DFT results

Formula; Symmetry; System; Method; Structural energy difference relative to the Pmmm form [meV per atom]
CsPbI2Br; No. 47; started as P21/m; DFT-PBEsol; -0.08
ordered Mg0.75Zn0.25O; No. 221; -; PBE+D3; -0.59